Computed values

orthorhombic CoSi2 (space group Pnma, No. 62) | r2SCAN | magnetic moment: 0.00 μB per atom
tetragonal Th3O4NH (space group I-4m2, No. 119) | r2SCAN | magnetic moment: 0.00 μB per atom
Co9S8 (space group Fm-3m) | r2SCAN (remark: the magnetic order is undecided) | magnetic moment: 0.00 μB per atom
tetragonal BaNi2Ga2 (space group I4/mmm, No. 139) | r2SCAN | magnetic moment: 0.00 μB per atom
cubic BiRhTe (space group P2_13, No. 198) | r²SCAN+rVV10 | magnetic moment: 0.00 μB per atom
tetragonal V5Sn2Si (space group I4/mcm, No. 140) | r2SCAN | magnetic moment: 0.00 μB per atom
tetragonal YAgS2 (space group I4_1md, No. 109) | r²SCANh | magnetic moment: 0.00 μB per atom
tetragonal AgPO3 (space group P4_1, No. 76) | PBE | magnetic moment: 0.00 μB per atom
hexagonal NaLi2N (space group P6_3/mmc, No. 194) | r2SCAN | magnetic moment: 0.00 μB per atom
monoclinic PdSi2Se5 (space group Cm, No. 8) | optB86b-vdW | magnetic moment: 0.00 μB per atom
cubic PaB12 (space group Fm-3m, No. 225) | PBEsol | magnetic moment: 0.00 μB per atom
monoclinic Cu2SiSe3 (space group Cc, No. 9) | HSE06 | magnetic moment: 0.00 μB per atom
orthorhombic TlVO3 (space group Pbcm, No. 57) | r²SCAN+rVV10 | magnetic moment: 0.00 μB per atom
cubic Ag2Se (space group Fd-3m, No. 227) | PBE | magnetic moment: 0.00 μB per atom
matlockite-type BiOI | r²SCAN+D4 | magnetic moment: 0.00 μB per atom
cubic NiCoO2 (space group Fd-3m, No. 227) | PBE+U (remark: the magnetic order is undecided) | magnetic moment: 0.00 μB per atom
tetragonal Cs2AsF5 (space group I4mm, No. 107) | r2SCAN | magnetic moment: 0.00 μB per atom
rock-salt NaCl (space group Fm-3m) | r2SCAN | magnetic moment: 0.00 μB per atom
Zr3Se2Br6 (space group P-3m1) | r²SCAN+rVV10 | magnetic moment: 0.00 μB per atom
rhombohedral Ag7O8(O2) (space group R-3m, No. 166) | r2SCAN | magnetic moment: 0.10 μB per atom
rhombohedral TiBr3 (space group R-3c, No. 167) | r²SCAN+rVV10 | magnetic moment: 0.00 μB per atom
eta-Mn3N2 (space group I4/mmm, No. 139) | r²SCAN+rVV10 | magnetic moment: 0.00 μB per atom
orthorhombic MnFeTe2 (space group Pna2_1, No. 33) | r²SCAN+rVV10 | magnetic moment: 0.25 μB per atom
monoclinic Fe2O3 (space group C2, No. 5) | r²SCAN+U | magnetic moment: 0.50 μB per atom; vs experiment: Fe2O3 (γ): saturation moment per atom = 0.46 μB (0 K)